Within DFT-LDA, V2W (space group C2/m) is found to have a density of states N(E) averaged over approximately E_F ± 0.4 eV of 1.127 states/eV per atom.
Nb5W (space group Cmmm) was studied in WC, where its density of states N(E) averaged over approximately E_F ± 0.4 eV equals 1.224 states/eV per atom.